Simulation summary

## C₃GeSi₃Sn (P3m1, #156), Ge_Si⁰ defect (site 3 of 3), 32 atoms per supercell
LDA results
mean outward shift of the defect site's first shell of neighbours: 0.068 Å
largest shift of a host atom: 0.080 Å

## LiSbTe₂(10-10) surface (P-3m1, #164), 11.1 Å thick film
r²SCAN results
remark: doubtful: it includes the strain energy of another functional's geometry
surface energy: 0.31 J/m2